Simulation summary

monoclinic PdPt2NiS8 in C2/m / r2SCAN+D3(BJ) / energy of mixing ΔE_mix (reference states: Pt3NiS8 and Pd3NiS8, both in space group R-3m) -0.26 meV/atom